Formula & Functional & Remark & Rate per path of hopping along the step's foot (25 °C) [s⁻¹] & Rate per path of hopping along the step's foot (100 °C) [s⁻¹] & Rate per path of hopping along the step's foot (250 °C) [s⁻¹] & Rate per path of hopping along the step's foot (400 °C) [s⁻¹] \\
\hline
single Cu adatom at a B-type step on Cu(111) with Mn in every other edge site & transition-state theory on RPBE with PBEsol's prefactor & the same calculation in r2SCAN+rVV10 missed its lab check on barriers; the added element's arrangement is assumed & 190000 & 5e+06 & 2.2e+08 & 1.7e+09 \\